## LiCNS (P63mc)
r2SCAN meta-GGA results
computed widest DOS gap near the Fermi level EF: 4.609 eV
computed ε(lowest unoccupied) − ε(highest occupied): 4.609 eV

## Sc2InGa2N5 (C2/m)
DFT (PBEsol) results
a-axis length: 5.422 Å
unit cell dimension b: 3.132 Å
cell length c: 12.79 Å
mass density: 6.397 g/cm3
average distance from each atom to its closest neighbor: 2.186 Å
average distance d_avg from Ga to the 6 nearest atoms: 2.155 Å

## Al₉AuPd₅ (P31m, no. 157), middle pair
r2SCAN meta-GGA results
average DOS within approximately ±0.4 eV of the Fermi level: 0.206 states/eV per atom
pair interaction energy (negative = attractive): 0.067 eV

## beta-tin Si
DFT (PBE) results
a-axis length: 4.803 Å
cell length c: 2.673 Å
mass density: 3.025 g/cm3
average distance from each atom to its closest neighbor: 2.493 Å
shortest interatomic distance d_min: 2.493 Å
observed: Si (Fd-3m): density 2.33 g/cm³ (bulk)

## baddeleyite-type NOTa, (001) face, film thickness 5.2 Å
DFT (PBE) results
electron affinity: 4.59 eV

## hcp Hf, (0001) face, film thickness 7.6 Å
DFT (PBE) results
E_vac − EF: 4.25 eV
observed: Hf (P63/mmc): work function 3.9 eV (commercially pure, 0.2-3% Zr)

## Ge₂IrNiPd₂ (P4̄m2, no. 115)
DFT-LDA results
average DOS within approximately ±0.2 eV of the Fermi level: 0.400 states/eV per atom

## Cu3PS4 (Pmn21)
PET-OMat-S (machine-learned potential) results
E_f: -0.28 eV/atom